Calculated properties

At the GGA-PBE level, Ag3Pt (1 1 1) [Pm-3m] (film thickness 4.6 Å) (remark: doubtful) shows a density of states within about 0.2 eV of the Fermi level of 0.428 states/eV per atom. According to PBE+rVV10L, WMo (0 1 0) [Cmmm] (film thickness 6.7 Å) (remark: doubtful) has a density of states within about 0.2 eV of the Fermi level of 1.085 states/eV per atom. According to GGA-PBEsol, a (100) film of PdNiGe2 (about 9 Å thick (on the ordered crystal's own axes), with Ir for the outermost Ni) has a density of states within about 0.2 eV of the Fermi level of 0.491 states/eV per atom. At the PBE+D3(BJ) level, a (110) film of Cu (≈11 Å thick, Cu → Sb substitution at the outermost Cu sites) shows a density of states within about 0.2 eV of the Fermi level of 0.305 states/eV per atom. According to GGA-PBE, the (001) surface of LaTiGe2 [Cmcm] (6.2 Å film) has a density of states within about 0.2 eV of the Fermi level of 1.218 states/eV per atom. At the GGA-PBEsol level, the (100) surface of D023 ZrAl3 [I4/mmm] (6.0 Å film) shows a density of states within about 0.2 eV of the Fermi level of 0.708 states/eV per atom. At the GGA-PBEsol level, VS2 (1 0 0) [P4_2/mnm] (film thickness 17.0 Å) shows a density of states within about 0.2 eV of the Fermi level of 0.816 states/eV per atom. According to optB88-vdW, TaMoN2 (10-10) [P-3m1] (film thickness 10.0 Å) has a density of states within about 0.2 eV of the Fermi level of 0.414 states/eV per atom. At the r²SCAN level, the (100) surface of Ru3RhCo2Al6 [P2/m] (6.2 Å film) shows a density of states within about 0.2 eV of the Fermi level of 0.739 states/eV per atom. At the r²SCAN level, C16 Zr2Ni (1 0 1) (film thickness 10.2 Å) shows a density of states within about 0.2 eV of the Fermi level of 1.073 states/eV per atom. According to revPBE, Fe3CoPtNi [P3m1] has a density of states within about 0.2 eV of the Fermi level of 0.762 states/eV per atom, a spin polarisation near the Fermi level of -47.69 % and a largest spin moment on one atom of 2.640 μB. According to GGA-PBEsol, a (11-20) film of HfNbC2 (~8 Å thick ({110} of the parent cubic lattice)) has a density of states within about 0.2 eV of the Fermi level of 0.285 states/eV per atom.